At the HSE06 on r2SCAN geometries level, an O atom (bonded to 1 In and 2 Ga; 2.79 Å from the defect) at interstitial H (charge -1; as a hydroxyl; nearest metals Ga at 2.3 Å, In at 2.5 Å, Ga at 2.6 Å, In at 2.8 Å and Ga at 2.9 Å) in In-Ga-Zn oxide (amorphous, 1:2:1 metal atomic ratio) (remark: such values missed their lab check; a learned potential made the glass; it may ionize in a larger cell; metals trap two of the electrons, and in HSE06 such forms are almost never as stable as charge +1; includes a lasting rearrangement of the glass) shows a ¹⁷O quadrupolar coupling constant C_Q of 5.94 MHz.
At the HSE06 level, a Re substitutional on Si (Re_Si) in beta-silicon nitride (No. 176) (total spin moment of 1 μB in the -4 charge state and 2 μB in the -5 charge state, with a metastable structure in the -4 charge state) (remark: one charge is never the lowest (negative U); a lower electronic state was found; an unsure charge correction) shows a (5-/4-) transition level above the valence band of 4.40 eV and a (5-/4-) transition level below the conduction band of 1.37 eV.
At the ωB97M-V//ωB97X-D3(BJ) level, the gas-phase dissociative electron attachment e⁻ + SH(OiPr) → S(OiPr)⁻ + H (remark: not checked against measurements) shows a thermodynamic threshold energy at 0 K of 1.57 eV.
According to r2SCAN+rVV10, monoclinic (P21/c) Hf0.5Zr0.5O2 with Be on 3.12% of the cation sites and compensating vacancies on 1.56% of the O sites (stress-free, one quasi-random Zr16Hf15BeO63 cell) (remark: not checked against measurements) has a tr(ε_∞)/3 of 4.66.
According to DD-PBE0, the F_O defect in amorphous InGaZnO4 with a low mass density of 5.24 g cm⁻³ (relative to half a molecule each of F2 and O2, electron chemical potential at the CBM, O site with original nearest neighbours Ga at 1.82, 1.89 Å and Zn at 2.03 Å) (remark: a learned potential made the glass; not checked against measurements; one site in one model; includes a lasting rearrangement of the glass) has an energy required to form the defect in charge state -1 of -0.17 eV.
At the r2SCAN+rVV10//rev-vdW-DF2 level, the reaction CuCl* + Al* → AlCl* + Cu* on Cu(111) (remark: the same calculation in rev-vdW-DF2 missed its lab check; the saddle is only one stage's, and another may be higher; a lower minimum lies just before the saddle; DFT didn't follow the whole path; the top lies below the separated reactants or products) shows an activation barrier with respect to the separately adsorbed reactants of -0.18 eV.
At the optB88-vdW//rev-vdW-DF2 level, the reaction Al(CH3CH(CH2)CH3)3Cl* → Al(CH3CH(CH2)CH3)3* + Cl* on Al-terminated RuAl(100) (remark: the same calculation in rev-vdW-DF2 missed its lab check) shows an intrinsic activation energy of the surface step, from the adsorbed reactant of 0.84 eV.
According to ωB97X-D3(BJ), the post-reaction complex of the ligand exchange IrCl(CO)3 + Al(CH3)3 → Ir(CH3)(CO)3 + Al(CH3)2Cl in the gas phase (in the singlet electronic state) has a ΔS(298 K, 1 bar) relative to separated reactants of -180.1 J/(mol K), an Ir–Al distance for the extra bond between the two reactants of 2.60 Å, a bond order (Mayer) of the additional Ir···Al bonding interaction between the reactants of 0.52 and a Hirshfeld charge of the first reactant fragment of 0.17 e.
According to LDA, Lu/Nb co-substituted Pca2₁ HfO2 (Lu on 3.12% of cation sites, Nb on 3.12% of cation sites) (fully relaxed, one Hf30LuNbO64 special quasirandom structure (SQS), single-domain, x_1 along the long axis and x_3 along P, with P referenced to fluorite) (remark: not checked against measurements) has an e33 piezoelectric coefficient of -1.46 C/m2, an e31 piezoelectric coefficient of -1.33 C/m2, an e32 piezoelectric coefficient of -1.37 C/m2, an e15 piezoelectric coefficient of -0.17 C/m2 and an e24 piezoelectric coefficient of 0.73 C/m2.
According to ωB97M-V//ωB97X-D3(BJ), the gas-phase dissociative ionization e⁻ + GeCl2(OiPr) → GeCl(OiPr)⁺ + Cl + 2 e⁻ (remark: not checked against measurements) has a thermodynamic threshold energy at 0 K of 11.22 eV.
At the HSE06 level, an O vacancy near the interface of Hf0.5Zr0.5O2/SiO2 on Si(001) (a-SiO2 on the top Si(001) face, 2.2 Å into the SiO2 from interface 1, site coordination 2 Si) (remark: one site in one model; this method missed its lab check) shows an isotropic 29Si hyperfine parameter at the most spin-polarized atom in charge state +1 of -1263.9 MHz.
At the a collision-limit estimate on ωB97M(2)//PBE0-D3(BJ) with Lindemann falloff level, the gas-phase reaction TaBr4 → TaBr3 + Br (remark: not checked against measurements; a ground state's spin is unsure) shows an upper bound on the rate constant as log10(k/s⁻¹), 300 °C, 100 Pa N2 of -17.2.